DFT results

According to DFT (r2SCAN), Hf2TiNbN4 (R3m) has a calculated band gap of 0.00 eV.